With rev-vdW-DF2, we obtain for cubic CuMgPdZr (F-43m, #216) a N(E) within ~0.2 eV of E<sub>F</sub> of 0.803 states/eV per atom and a mean magnitude of the group velocity on the Fermi surface of 3.916 10⁵ m/s.

With HSE, we obtain for MnP-type GeNi (+1.6% (010) biaxial strain, out-of-plane dimension fixed) a N(E) within ~0.2 eV of E<sub>F</sub> of 0.201 states/eV per atom, a strain energy of 6.742 meV per atom and a mean biaxial stress (tension positive) of 4.863 GPa.

With HISS, we obtain for CaTiAu2Ge (I-4m2) a N(E) within ~0.2 eV of E<sub>F</sub> of 0.400 states/eV per atom.

Calculations on orthorhombic AsNbP<sub>2</sub>Ta<sub>2</sub> (Amm2, #38) with LAK yield a N(E) within ~0.2 eV of E<sub>F</sub> of 0.152 states/eV per atom.

With PBEsol+SOC, we obtain for tetragonal ScSnTe (P4/nmm, #129) (at 1 gigapascals) a N(E) within ~0.2 eV of E<sub>F</sub> of 0.507 states/eV per atom.

Calculations on orthorhombic MoNb<sub>2</sub>TaW<sub>2</sub> (Amm2, #38) with r²SCAN yield a N(E) within ~0.2 eV of E<sub>F</sub> of 0.644 states/eV per atom, a direction-averaged Drude plasma frequency of 7.082 eV and a ρ<sub>0λ</sub> averaged over transport directions of 7.530 10⁻¹⁶ Ω m².

Calculations on Sc6Al2CN (Fm-3m) with GGA-PBEsol yield a N(E) within ~0.2 eV of E<sub>F</sub> of 0.329 states/eV per atom, an isotropic shear modulus μ (Hill approximation) of 90.80 GPa, an E<sub>VRH</sub> of 214.3 GPa, a second-order elastic constant C<sub>11</sub> of 240.5 GPa, a second-order elastic constant C<sub>12</sub> of 47.35 GPa and a second-order elastic constant C<sub>44</sub> of 87.14 GPa.

With MS0, we obtain for monoclinic AgCu<sub>2</sub>Ir (P2/m, #10) a N(E) within ~0.2 eV of E<sub>F</sub> of 0.706 states/eV per atom and a mean magnitude of the group velocity on the Fermi surface of 3.808 10⁵ m/s.

Calculations on rhombohedral PdS<sub>2</sub>Ta (R-3m, #166) with GGA-PBEsol yield a N(E) within ~0.2 eV of E<sub>F</sub> of 0.309 states/eV per atom, a mean magnitude of the group velocity on the Fermi surface of 5.115 10⁵ m/s, an isotropic shear modulus μ (Hill approximation) of 51.66 GPa, an E<sub>VRH</sub> of 136.5 GPa, a second-order elastic constant C<sub>11</sub> of 182.2 GPa and a second-order elastic constant C<sub>12</sub> of 48.82 GPa.

With DFT-LDA, we obtain for orthorhombic NiRuTiZn (Pmmm, #47) a N(E) within ~0.2 eV of E<sub>F</sub> of 0.209 states/eV per atom and a mean magnitude of the group velocity on the Fermi surface of 3.638 10⁵ m/s.

Calculations on hexagonal C<sub>2</sub>N<sub>3</sub>Ta<sub>2</sub>Ti<sub>3</sub> (P-6m2, #187) with vdW-DF-cx yield a N(E) within ~0.2 eV of E<sub>F</sub> of 0.750 states/eV per atom, a spin polarization near the Fermi level of -1.07 % and a maximum spin magnetic moment on a single atom of 0.201 μB.

With HSE12, we obtain for cubic Ag<sub>7</sub>Sn (Fm-3m, #225) a N(E) within ~0.2 eV of E<sub>F</sub> of 0.242 states/eV per atom.

Calculations on orthorhombic Co<sub>4</sub>HfNbSi<sub>4</sub> (Cmmm, #65) (+0.8% uniaxial deformation along [100]) with v2-sregTM yield a N(E) within ~0.2 eV of E<sub>F</sub> of 0.454 states/eV per atom.

With HSE, we obtain for hexagonal Al<sub>3</sub>CuIr<sub>2</sub>Zr<sub>3</sub> (P-62m, #189) a N(E) within ~0.2 eV of E<sub>F</sub> of 0.238 states/eV per atom.

Calculations on tetragonal AsBaFe<sub>2</sub>P (I4mm, #107) (+1.5% uniaxial deformation along [100]) with MS-PBEl yield a N(E) within ~0.2 eV of E<sub>F</sub> of 0.575 states/eV per atom, a strain energy of 1.758 meV per atom and a uniaxial stress (tension positive) of 2.054 GPa.

With OFR2, we obtain for CrRh (P4/mmm) a N(E) within ~0.2 eV of E<sub>F</sub> of 0.863 states/eV per atom and a mean magnitude of the group velocity on the Fermi surface of 4.330 10⁵ m/s.